carbon at an interstitial site near the interface of nitrided SiO2 with the polar basal faces of 4H-SiC, 5.6 Å into the amorphous SiO2 from interface 2, the C face, (000-1), of 4H-SiC against nitrided SiO2, bonded to 2 O + 1 Si at charge +2, bonded to 1 O + 2 Si at charge -2 by HISS (remark: one site in one model; includes a wider rearrangement of the stack; its rebonding leaves an atom further out short of a bond; involves a charge that breaks a bond of the interface's own; the defect moves or rebonds away from this site; not converged with the cell's size; the same calculation in HSE06 missed its lab check) -> ε(0/-1) − E_VBM, 4H-SiC 2.98 eV, ε(-1/-2) − E_VBM, 4H-SiC 3.33 eV